{"compound": "Y2CuAl3", "space_group": "P63/mmc, no. 194", "system": "(10-10) slab, 4.8 Å slab", "method": "HSE06", "remark": "doubtful: it includes the strain energy of another functional's geometry", "surface formation energy [J/m²]": 1.24}
{"compound": "Ba2SrNBi", "space_group": "P4/mmm, no. 123", "system": "point defect Li_i^0, 30-atom supercell, elemental reference states", "method": "PET-OMat-S (machine-learned potential)", "defect formation energy [eV]": 0.76}